Calculated properties

Q: What does r²SCAN give for interstitial hydrogen in amorphous indium gallium zinc oxide (In:Ga:Zn = 2:1:2) (mean over O sites coordinated by 2 Ga and 1 Zn) (remark: a learned potential made the glass; not checked against measurements)?
A: The relative energy with respect to the average oxygen site, charge +1 is 0.15 eV.

Task: estimate the r²SCAN result for oxygen vacancy in amorphous indium–gallium–zinc oxide (In:Ga:Zn atomic ratio 2:1:1) (averaged over O sites coordinated by 3 In) (remark: a learned potential made the glass; not checked against measurements).
Answer: relative energy with respect to the average oxygen site, charge +2 -0.14 eV

Q: What does r²SCAN give for oxygen vacancy, low-density amorphous InGaZnO4, 4.75 g/cc (mean over O sites coordinated by 1 In and 2 Ga) (remark: a learned potential made the glass; not checked against measurements)?
A: The relative energy with respect to the average oxygen site, charge +2 is 0.13 eV.

Task: estimate the r²SCAN result for oxygen vacancy in amorphous indium–gallium–zinc oxide (In:Ga:Zn atomic ratio 1:4:1) (averaged over O sites coordinated by 4 Ga) (remark: a learned potential made the glass; not checked against measurements).
Answer: relative energy with respect to the average oxygen site, charge +2 -0.51 eV